When the (010) facet of CNTa$_{4}$ (C2/m, monoclinic) (film 9.3 angstroms in thickness) is calculated with HISS, the average DOS within approximately ±0.2 eV of the Fermi level is 0.375 states/eV per atom. When Cr2NbMoN4 (P3m1) is calculated with HSE, the average DOS within approximately ±0.2 eV of the Fermi level is 0.376 states/eV per atom. We ran vdW-DF-cx on a (010) film of Ga (about 12 Å thick) (remark: doubtful) and found that its average DOS within approximately ±0.2 eV of the Fermi level is 0.407 states/eV per atom. When Au$_{3}$In$_{4}$Sn$_{2}$ (I$\bar{4}$m2, tetragonal) is calculated with GGA-PBEsol (remark: doubtful), the average DOS within approximately ±0.2 eV of the Fermi level is 0.321 states/eV per atom.